| Compound | Space group | System | Theory | Remark | Equilibrium activation energy for diffusion by the P vacancy mechanism, relative to its most stable site (Mo-rich limit) [eV] | Activation energy for P-vacancy-mediated diffusion at equilibrium under P-rich conditions, referenced to the most stable site [eV] |
|---|---|---|---|---|---|---|
| MoP | P-6m2 | dissolved Au, rich limits set by the pure elements or spontaneous vacancies, ignoring other compounds | r²SCAN | this method missed its lab check | 3.47 | 6.24 |